DFT results

| Compound | Space group | System | Theory | Shortest Ag–O bond length, q = -3 [Å] | off-centre displacement of the Ag atom at charge -3 [Å] |
|---|---|---|---|---|---|
| ordered Hf0.5Zr0.5O2 | P-1 | Ag_{Zr} center, alloy with an ordered atomic arrangement | DD-RSH-CAM | 2.27 | 0.11 |